LiBSe2 in P3m1 by DFT (PBE) => atomic volume 18.6 Å³ per atom
In3GaTeSe3 in P3m1, -1% uniaxial strain along [0001] by PBE+D3(BJ) => strain energy 0.372 meV per atom, stress along the uniaxial loading direction (positive for tension) -0.372 GPa